Calculated properties

r2SCAN+rVV10 run on Ag2Ti2O2(AsO4)(PO4) in Pna21, (100) surface finished: surface energy = 0.96 J/m²
r2SCAN run on Ti2Ta2C3O in R-3m finished: volume = 10.6 Å³ per atom
HSE06 run on HfMo2O8 in #163 finished: calculated band gap = 4.67 eV
r2SCAN run on Mg2HfAlB8 in #191 finished: bulk modulus = 182 GPa
r2SCAN run on NbN in P-62m finished: net magnetic moment = 0.00 μB per atom
HSE06 with spin-orbit coupling where it matters, averaged at 300 K, over all directions run on PbGe2I6 in R-3, carriers: holes finished: mean hole mass in HSE06 = 1.20 mₑ
r2SCAN+rVV10 run on CsNaY3(O2)F9 in #187 finished: formation energy = -3.79 eV per atom
r2SCAN run on LiGeS in #164 finished: shear modulus = 27 GPa, Young's modulus = 66 GPa
r2SCAN+rVV10, from the optical spectrum run on NaLiY3Te2Se3 in #160 finished: plasma energy of the free electrons = 2.40 eV
r2SCAN run on Ti3TaO8 in #115 finished: volume = 11.9 Å³ per atom
r2SCAN run on Sc4Zr3O12 in R3, (0001) surface finished: surface energy = 1.04 J/m²
r2SCAN run on LiMg2GeP3 in #9 finished: formation energy = -0.55 eV per atom
r2SCAN+U+rVV10 run on Cu2TiO3 in Pmmn finished: formation energy = -1.75 eV per atom
a photodiode's simulation (drift-diffusion, with HSE06's gap and AMSET on r2SCAN's bands) run on monoclinic HfO2, wavelength: 213, thickness: 1200, diameter: 40, bias: 3, gap: HSE06, bands: semilocal finished: photodiode bandwidth = 4.52 GHz, quantum efficiency at 213 nm = 88 %, bandwidth-efficiency product = 3.98 GHz, saturation current density = 2082.9 A/cm²
r2SCAN run on La3Ga5O12 in #5, (110) surface finished: surface energy = 0.83 J/m²
r2SCAN run on ScTi2N3 in #71 finished: formation energy = -2.01 eV per atom
r2SCAN+rVV10 run on MoO3 in #40 finished: density = 4.83 g/cm³, energy above competing phases = 30 meV/atom, cohesive energy = 5.70 eV/atom [observed: MoO3 (molybdite, Pnma): density = 4.71 g/cm³ (299 K, X-ray density); MoO3 (rhombic, Pnma): cohesive energy = 5.5367 eV per atom (0 K)]
r2SCAN+rVV10 run on CsTlGe2Te4 in #14 finished: volume = 37.9 Å³ per atom
r2SCAN run on Zn4Si10O23F2 in #5 finished: static dielectric constant = 4.4
HSE06 run on AcAlN2 in #14 (remark: without LO-TO splitting) finished: highest zone-center phonon frequency = 821 cm⁻¹
HSE06 run on LaNb7O19 in #1 finished: net magnetic moment = 0.00 μB per atom
Boltzmann transport at a constant relaxation time (r2SCAN's bands fitted to HSE06's, with spin-orbit coupling) run on La2Sc2O5 in #74 finished: Seebeck coefficient with 10²⁰ electrons per cm³ at 300 K from the bands alone = -113 μV/K, conductivity mass with 10²⁰ holes per cm³ at 300 K = 0.33 mₑ, Seebeck coefficient with 10²⁰ holes per cm³ at 300 K from the bands alone = 86 μV/K, ratio of the best axis's peak power factor with electrons at 300 K to the worst axis's at that doping = 249.7, ratio of the best axis's peak power factor with holes at 300 K to the worst axis's at that doping = 82.1, complexity factor with 10²⁰ electrons per cm³ at 300 K = 3.9
Boltzmann equation in PET-MAD, on a structure that the potential relaxed and DFT didn't run on Be2GaGeON3 in #31, temperature: 300, grain: 20 finished: mean lattice thermal conductivity at 300 K by the Boltzmann equation in a learned potential = 6.17 W/(m K), lattice thermal conductivity in its best direction at 300 K by the Boltzmann equation in a learned potential = 10.09 W/(m K), lattice thermal conductivity in its worst direction at 300 K by the Boltzmann equation in a learned potential = 3.76 W/(m K), ratio of the best direction's lattice thermal conductivity to the worst's at 300 K by the Boltzmann equation in a learned potential = 2.69, mean lattice thermal conductivity with one isotope of each element at 300 K by the Boltzmann equation in a learned potential = 6.25 W/(m K), mean width of the phonons, as a share of their frequency, at 300 K by the Boltzmann equation in a learned potential = 4.40 %
PBEsol run on Ti3Cu in #223, (211) surface finished: surface energy = 2.21 J/m²